1. 4H-SiC (P6<sub>3</sub>mc, #186), Mg–vacancy complex (Mg<sub>Si</sub>–V<sub>Si</sub>), 4H polytype, charge +1, spin 3/2, on the quasi-cubic site of Si and the quasi-cubic site of Si, about C1 symmetry, nucleus: Si with 4 C at 1.85 to 1.90 Å, 1.85 Å from the atom with the most spin: HSE06 (remark: a state with opposed spins is lower; the ground state is unsure; the isotropic part lacks core polarization) isotropic ²⁹Si hyperfine coupling a 18.7 MHz, axial ²⁹Si hyperfine coupling b (A∥ = a + 2b) 0.48 MHz
2. Si, vacancy (V<sub>Si</sub>), charge -1, spin 1/2, about C2v symmetry, nucleus: Si with 3 Si at 2.35 to 2.40 Å, with the most spin, mean of 2 alike: HSE06 (remark: not the lowest state that a search found; the ground state is unsure; the isotropic part lacks core polarization) isotropic ²⁹Si hyperfine coupling a -370 MHz, axial ²⁹Si hyperfine coupling b (A∥ = a + 2b) -25.1 MHz